Calculated properties

monoclinic LiPr$_2$(CN$_2$)$_2$F$_3$ (C2/c, monoclinic) by HSE06 (remark: 4f levels left out) -> calculated least direct gap 5.12 eV, calculated band gap with spin-orbit coupling 4.95 eV
(101)-oriented tetragonal Pt$_8$Te surface (I4/mmm, tetragonal) by r2SCAN -> work function 5.17 eV
orthorhombic lead(II) zirconate, substitutional silver impurity at the lead site (Ag$_{Pb}$) by r²SCAN, against HSE06's band edges -> defect's donor level, below the conduction-band bottom 3.22 eV, defect's acceptor level, above the valence-band top 0.64 eV, defect's deepest level, from the nearer band edge 0.64 eV
orthorhombic Ca$_3$PtZn$_2$ (Pnma, orthorhombic) by r2SCAN -> density 4.79 g/cm³, energy above competing phases 30 meV/atom, cohesive energy 3.02 eV/atom, states at Fermi level 0.64 per eV per atom
rhombohedral zirconium(I) chloride (R$\bar{3}$m, rhombohedral), NSP calculation by r2SCAN -> density 4.47 g/cm³, cohesive energy 5.01 eV/atom, states at Fermi level 0.215 per eV per atom
(130)-oriented orthorhombic TaV$_2$C surface (Cmcm, orthorhombic) by r2SCAN -> surface energy 3.13 J/m2
tetragonal Sc$_4$TiN$_5$ (I4/m, tetragonal) by r2SCAN -> density 4.54 g/cm³, cohesive energy 6.60 eV/atom, states at Fermi level 0.175 per eV per atom
LaFeRhSi2 (I-4m2) by r2SCAN -> energy of formation -0.79 eV/atom